Calculated properties

- MgScTi (space group P3m1): HSE06 elastic constant C$_{13}$ 14.02 GPa, elastic constant C$_{33}$ 159.2 GPa, elastic constant C$_{44}$ 35.84 GPa, polycrystalline Poisson's ratio ν (Hill average) 0.229, isotropic aggregate V$_P$ 6.260 km/s, v$_t$ (polycrystal) 3.713 km/s
- tetragonal TaIr (space group I4$_1$/amd): HSE06 elastic constant C$_{13}$ 215.9 GPa, elastic constant C$_{33}$ 420.8 GPa, elastic constant C$_{44}$ 117.2 GPa, polycrystalline Poisson's ratio ν (Hill average) 0.347, isotropic aggregate V$_P$ 4.741 km/s, v$_t$ (polycrystal) 2.295 km/s